DFT results

Calculations on Ba2Au4In3Ga in P-4m2 with DFT-r2SCAN yield a reflectivity for light of wavelength 450 nm of 64 %, a reflectivity for light of wavelength 550 nm of 67 %, a reflectivity for light of wavelength 633 nm of 70 % and a reflectivity for light of wavelength 650 nm of 70 %.

Calculations on Sr2Ru2Ga2C in C2/m with DFT-r2SCAN yield a reflectivity for light of wavelength 450 nm of 45 %, a reflectivity for light of wavelength 550 nm of 43 %, a reflectivity for light of wavelength 633 nm of 44 % and a reflectivity for light of wavelength 650 nm of 45 %.